Computed values

1. magnesium lanthanum manganese oxide (MgLa2MnO6) (#148), (11-20) face, film thickness 11.0 Å: DFT-HSE06 net magnetic moment 0.30 μB per atom